## monoclinic AgGeIrO6 in C2/c, #15
hybrid DFT (HSE06) results
largest magnitude of the magnetisation integrated over one Ir-centred atomic sphere: 1.08 μ_B
largest magnitude of the magnetisation integrated over one Ag-centred atomic sphere: 0.51 μ_B
largest magnitude of the magnetisation integrated over one O-centred atomic sphere: 0.17 μ_B

## monoclinic RbCr2PaO8 in C2/m, #12
hybrid DFT (HSE06) results
largest magnitude of the magnetisation integrated over one Cr-centred atomic sphere: 0.74 μ_B

## monoclinic SrNiTiS3 in P21/m, #11
hybrid DFT (HSE06) results
largest magnitude of the magnetisation integrated over one Ni-centred atomic sphere: 0.84 μ_B
largest magnitude of the magnetisation integrated over one Ti-centred atomic sphere: 0.67 μ_B

## tetragonal RhIrTaO6 in P42nm, #102
hybrid DFT (HSE06) results
largest magnitude of the magnetisation integrated over one Ir-centred atomic sphere: 0.45 μ_B

## Cs3CoCl7 in P21/c
hybrid DFT (HSE06) results
largest magnitude of the magnetisation integrated over one Co-centred atomic sphere: 1.50 μ_B

## tetragonal Rb2MnSnO4 in I-4, #82
hybrid DFT (HSE06) results
largest magnitude of the magnetisation integrated over one Mn-centred atomic sphere: 4.05 μ_B

## orthorhombic CuPdPt2O6 in Cmmm, #65
hybrid DFT (HSE06) results
largest magnitude of the magnetisation integrated over one Cu-centred atomic sphere: 0.78 μ_B

## rhombohedral K2Co3AcF12 in R-3, #148
hybrid DFT (HSE06) results
largest magnitude of the magnetisation integrated over one Co-centred atomic sphere: 2.86 μ_B

## monoclinic CuCdBr4 in P21/c, #14
hybrid DFT (HSE06) results
largest magnitude of the magnetisation integrated over one Cu-centred atomic sphere: 0.58 μ_B

## monoclinic MoBr3Cl in C2/m, #12
hybrid DFT (HSE06) results
largest magnitude of the magnetisation integrated over one Mo-centred atomic sphere: 1.58 μ_B

## triclinic RbAg2MoBr8 in P-1, #2
hybrid DFT (HSE06) results
largest magnitude of the magnetisation integrated over one Mo-centred atomic sphere: 1.55 μ_B

## rhombohedral Ag6SnF12 in R-3, #148
hybrid DFT (HSE06) results
largest magnitude of the magnetisation integrated over one Ag-centred atomic sphere: 0.22 μ_B